1. BiSbSTe2, sheet: PBE+D3(BJ) E_f -0.2 eV atom⁻¹
2. monoclinic ordered Ga0.75Al0.25P0.5Sb0.25As0.25 (Cm), superlattice with a 3 + 3 repeat: PW91 (remark: doubtful: it includes the strain energy of another functional's geometry) E_f -0.3 eV atom⁻¹
3. rhombohedral ordered SnS0.5Te0.5 (R-3m): DFT (r2SCAN) E_f -0.3 eV atom⁻¹
4. orthorhombic ordered Zr0.5Ti0.5Ge (Pmma): DFT-PBEsol E_f -0.6 eV atom⁻¹
5. trigonal ordered Cd0.25Hg0.25Zn0.5S0.5Se0.5 (P3m1), superlattice with a 3 + 3 repeat: DFT-PBEsol E_f -0.5 eV atom⁻¹
6. trigonal PdNi (P-3m1), superlattice with a 2 + 2 repeat: PET-OMat-S (machine-learned potential) E_f 0.1 eV atom⁻¹
7. rhombohedral ordered CsCdBr1.5Cl1.5 (R-3m), superlattice with a 1 + 1 repeat: PET-MAD-S 1.6 (machine-learned potential) E_f -1.7 eV atom⁻¹
8. triclinic HfGeZr2O8 (P1), superlattice with a 1 + 1 repeat: DFT (r2SCAN) (remark: doubtful: it includes the strain energy of another functional's geometry) E_f -3.3 eV atom⁻¹
9. trigonal TlYAuAgO4 (P3m1), superlattice with a 1 + 1 repeat: BLYP (remark: doubtful: it includes the strain energy of another functional's geometry) E_f -1.4 eV atom⁻¹
10. orthorhombic AuNaO (Cmme): DFT-PBE (remark: doubtful: it includes the strain energy of another functional's geometry) E_f -0.7 eV atom⁻¹
11. SrNaHg2 (Fm-3m): revPBE+D3(BJ) (remark: doubtful: it includes the strain energy of another functional's geometry) E_f -0.4 eV atom⁻¹
12. monoclinic NiCoPd2Si4 (P2_1/m), superlattice with a 2 + 2 repeat: optB88-vdW E_f -0.3 eV atom⁻¹
13. PdPtGe2 (Pmc21): MACE-MPA-0 (machine-learned potential) E_f -0.5 eV atom⁻¹
14. Ni2Pd2SiGe3 (Pm), 2 + 2 superlattice: WC (remark: doubtful: it includes the strain energy of another functional's geometry) E_f -0.4 eV atom⁻¹
15. trigonal ordered HgSe0.5Te0.5 (P3m1): MACE-MPA-0 (machine-learned potential) E_f -0.2 eV atom⁻¹
16. monoclinic GaAlIn2Sc2N6 (Cm), superlattice with a 2 + 2 repeat: DFT-PBE E_f -0.8 eV atom⁻¹
17. hexagonal ordered W0.5Mo0.5Se2 (P-6m2): PET-OMat-S+D3(BJ) (machine-learned potential) E_f -0.6 eV atom⁻¹
18. tetragonal Nb2ScLaO8 (I-4): SevenNet-l3i5 (machine-learned potential) E_f -3.0 eV atom⁻¹
19. CsRbCa2Y2Te6 (Amm2), 1 + 1 superlattice: DFT-PBE E_f -1.3 eV atom⁻¹
20. rhombohedral HfHgO3 (R-3c): DFT-PBE E_f -2.2 eV atom⁻¹
21. tetragonal NiCoGe4 (P4/mmm): AM05 (remark: doubtful: it includes the strain energy of another functional's geometry) E_f -0.2 eV atom⁻¹
22. rhombohedral RuMnO3 (R3c): WC E_f -1.4 eV atom⁻¹
23. orthorhombic In4N2SbAs (Pmm2), superlattice with a 1 + 1 repeat: MACE-MPA-0 (machine-learned potential) E_f 0.1 eV atom⁻¹
24. rhombohedral W6MoTa (R-3m), superlattice with a 2 + 2 repeat: PET-OMAD-S (machine-learned potential) E_f 0.0 eV atom⁻¹